First-principles data

compound & system & method & remark & C_Q (e²qQ/h) of ⁶⁷Zn [MHz] & asymmetry parameter of the nuclear quadrupole interaction \\
\hline
amorphous InGaZnO4 (cooled at 270 K/ps) & Zn atom (neighbours O at 1.92, 1.96 and 1.97 Å; H at 1.78 Å; nearest metal Ga at 2.97 Å; 1.78 Å from the defect) at an O vacancy holding one H (charge +1; as H on metal; the missing O was bonded to 2 In and 2 Zn; nearest metals Zn at 2.0 Å, Zn at 2.0 Å, In at 2.1 Å, Zn at 3.2 Å and Ga at 3.3 Å) & HSE06 on r2SCAN geometries & such values missed their lab check; a learned potential made the glass; includes a lasting rearrangement of the glass & -14.0 & 0.57 \\